Simulation summary

* ThGa$_{2}$ in I4$_{1}$/amd: phonons alone in r2SCAN, at 300 K electron MFP at 300 K 29.9 nm
* CsMgVO$_{4}$ in R3: r2SCAN+rVV10 computed lowest direct bandgap 4.30 eV
* Cs2SnCl4 in I4/mmm: r2SCAN+rVV10 computed band gap 1.57 eV
* Sr$_{2}$ReO$_{3}$N in Immm: r2SCAN D$_{calc}$ 7.29 g cm⁻³, energy above the lowest-energy combination of other phases 10 meV/atom, crystal binding energy relative to isolated atoms 5.65 eV/atom, Fermi-level density of states 0.22 per eV per atom